First-principles data

formula  case  functional  remark  log₁₀[k(200 °C)/s⁻¹]  log₁₀[k(300 °C)/s⁻¹]  log₁₀[k(400 °C)/s⁻¹]
N out-diffusion at the stepped Rh(211) surface  nitrogen at 1.4 atoms/nm², resurfacing from the most favorable site at most 2.15 Å deep to the most favorable surface site  r²SCAN+rVV10 + harmonic transition-state theory on rescaled rev-vdW-DF2 geometries and vibrations  the same calculation in rev-vdW-DF2 missed its lab check; the slab may have a lower magnetic state  10.7  11.1  11.4